DFT results

| Compound | Symmetry | Theory | Result |
|---|---|---|---|
| PtCr2Te6 | P-31m | r2SCAN+rVV10 | nearest-neighbour bond length d(Pt–Te) 2.70 angstrom; nearest-neighbour bond length d(Cr–Te) 2.71 angstrom |
| Ca2LaSbO6 | R-3 | r2SCAN | nearest-neighbour bond length d(Sb–O) 2.00 angstrom; nearest-neighbour bond length d(Ca–O) 2.33 angstrom; nearest-neighbour bond length d(La–O) 2.40 angstrom |
| Mg2HgCdSe4 | I-42m | r2SCAN+rVV10 | nearest-neighbour bond length d(Mg–Se) 2.56 angstrom; nearest-neighbour bond length d(Cd–Se) 2.64 angstrom; nearest-neighbour bond length d(Hg–Se) 2.67 angstrom |
| K2Be(SeO4)2·2H2O | P2_1/c | r2SCAN | nearest-neighbour bond length d(H–O) 0.98 angstrom; nearest-neighbour bond length d(Be–O) 1.60 angstrom; nearest-neighbour bond length d(Se–O) 1.63 angstrom; nearest-neighbour bond length d(K–O) 2.66 angstrom |
| TaZn12 | I4/mmm | r2SCAN | smallest zinc–zinc separation d_min 2.50 angstrom; nearest-neighbour bond length d(Ta–Zn) 2.96 angstrom |
| Ca2MnPd5Cu2 | P4/mbm | r2SCAN | nearest-neighbour bond length d(Pd–Cu) 2.51 angstrom; nearest-neighbour bond length d(Ca–Cu) 2.70 angstrom; nearest-neighbour bond length d(Mn–Pd) 2.76 angstrom |
| CrSnO(BO3) | Pnma | r2SCAN+U | nearest-neighbour bond length d(B–O) 1.37 angstrom; nearest-neighbour bond length d(Cr–O) 1.95 angstrom; nearest-neighbour bond length d(Sn–O) 2.21 angstrom |
| ordered KI0.25Br0.75 | Cmmm | r2SCAN+rVV10 | nearest-neighbour bond length d(K–Br) 3.25 angstrom; nearest-neighbour bond length d(K–I) 3.41 angstrom |
| Na3BiPu2Se6 | C2/m | r2SCAN+rVV10 | nearest-neighbour bond length d(Pu–Se) 2.93 angstrom; nearest-neighbour bond length d(Bi–Se) 2.94 angstrom; nearest-neighbour bond length d(Na–Se) 3.00 angstrom |
| Ca4PuZr3N8 | R-3m | r2SCAN | nearest-neighbour bond length d(Zr–N) 2.26 angstrom; nearest-neighbour bond length d(Pu–N) 2.32 angstrom; nearest-neighbour bond length d(Ca–N) 2.48 angstrom |
| Zr3InN | R-3c | r2SCAN | nearest-neighbour bond length d(Zr–N) 2.26 angstrom; nearest-neighbour bond length d(Zr–In) 3.05 angstrom |
| Ba8IrPdPt2 | Cmmm | r2SCAN | nearest-neighbour bond length d(Ba–Ir) 3.06 angstrom; nearest-neighbour bond length d(Ba–Pt) 3.12 angstrom; nearest-neighbour bond length d(Ba–Pd) 3.19 angstrom |
| NaAgUS3 | P2_1/m | r2SCAN | nearest-neighbour bond length d(Ag–S) 2.51 angstrom; nearest-neighbour bond length d(U–S) 2.62 angstrom; nearest-neighbour bond length d(Na–S) 2.80 angstrom |
| GeW6O18 | Amm2 | r2SCAN+U | nearest-neighbour bond length d(W–O) 1.78 angstrom; nearest-neighbour bond length d(Ge–O) 1.84 angstrom |
| PuSe2 | P4/nmm | r2SCAN | smallest selenium–selenium separation d_min 2.92 angstrom; nearest-neighbour bond length d(Pu–Se) 3.01 angstrom |
| Sr2MgCu6Zn | C2/m | r2SCAN | smallest copper–copper separation d_min 2.42 angstrom; nearest-neighbour bond length d(Cu–Zn) 2.45 angstrom; nearest-neighbour bond length d(Mg–Cu) 2.58 angstrom; nearest-neighbour bond length d(Sr–Cu) 3.22 angstrom |
| LiYUS4 | Imma | r2SCAN+rVV10 | nearest-neighbour bond length d(Li–S) 2.54 angstrom; nearest-neighbour bond length d(U–S) 2.69 angstrom; nearest-neighbour bond length d(Y–S) 2.73 angstrom |
| Na3YbBr6 | C2 | r2SCAN+rVV10 | nearest-neighbour bond length d(Yb–Br) 2.76 angstrom; nearest-neighbour bond length d(Na–Br) 2.91 angstrom |
| NaCeMgCl6 | P-31c | r2SCAN+U | nearest-neighbour bond length d(Mg–Cl) 2.52 angstrom; nearest-neighbour bond length d(Ce–Cl) 2.77 angstrom; nearest-neighbour bond length d(Na–Cl) 2.87 angstrom |
| C5H4ClNO2 | P2_1/c | r2SCAN+rVV10 | nearest-neighbour bond length d(H–O) 1.00 angstrom; nearest-neighbour bond length d(C–H) 1.08 angstrom; nearest-neighbour bond length d(C–N) 1.29 angstrom; nearest-neighbour bond length d(C–O) 1.35 angstrom; smallest carbon–carbon separation d_min 1.36 angstrom; nearest-neighbour bond length d(C–Cl) 1.69 angstrom |
| C15H10Br4N2 | P-1 | r2SCAN+rVV10 | nearest-neighbour bond length d(C–H) 1.08 angstrom; smallest nitrogen–nitrogen separation d_min 1.13 angstrom; nearest-neighbour bond length d(C–N) 1.31 angstrom; smallest carbon–carbon separation d_min 1.38 angstrom; nearest-neighbour bond length d(C–Br) 1.90 angstrom |
| Sr3Y3MgS8 | R-3m | r2SCAN+rVV10 | nearest-neighbour bond length d(Mg–S) 2.68 angstrom; nearest-neighbour bond length d(Y–S) 2.75 angstrom; nearest-neighbour bond length d(Sr–S) 2.93 angstrom |
| CuCdRhF6 | P4_2nm | r2SCAN | nearest-neighbour bond length d(Rh–F) 2.02 angstrom; nearest-neighbour bond length d(Cu–F) 2.10 angstrom; nearest-neighbour bond length d(Cd–F) 2.20 angstrom |
| Pt2GaSn | P2_1/m | r2SCAN | nearest-neighbour bond length d(Pt–Ga) 2.57 angstrom; nearest-neighbour bond length d(Pt–Sn) 2.75 angstrom |